Calculated properties

- Li10Zn4O9 [P42/nmc], +1.5% biaxial strain in the (001) plane: SG4 electron effective mass 0.48 m_e
- LaNi2In [P63/mmc]: SevenNet-l3i5 (machine-learned potential) volume 20 Å³/atom